* tetragonal CrIr in No. 123: r²SCAN lattice constant a 2.652 Å, lattice constant c 3.664 Å, density 15.74 g/cm³, mean distance to the nearest neighbour 2.622 Å, mean distance from Ir to its 12 nearest neighbours 2.632 Å
* VCo3Ga2 in P4/mmm: HSEsol theoretical band gap 0.00 eV
* hexagonal boron phosphide in No. 194: GGA-PBEsol theoretical band gap 0.00 eV [lab value: BP (phase not stated): band gap 2.1 eV (indirect, approximate)]
* tetragonal dihafnium nitride in No. 141: HSE density of states within about 0.2 eV of the Fermi level 0.335 states/eV per atom